We ran WC on a TaCu(11-20) slab in R-3m, #166 (film thickness 5.5 Å) (remark: doubtful: it includes the strain energy of another functional's geometry) and found that its surface energy per unit area is 2.11 J m⁻². When Si_{i}^{×} in ordered Ge0.25Si0.75O2 in C2, #5 (vs. pure elements, 24 atoms/cell) is calculated with PBEsol, the defect formation enthalpy ΔHf is 1.81 eV. We ran r2SCAN+D3(BJ) on P_{C} (next to 1 Hf and 3 Si) in HfSiC2 in P3m1, #156 (on 1 of 18 sublattice sites) and found that its substitution energy E_sub is -0.75 eV. We ran PBE on an ordered Ta0.6Nb0.4(001) slab in C2/m, #12 (film thickness 10.3 Å) and found that its vacuum work function is 3.69 eV.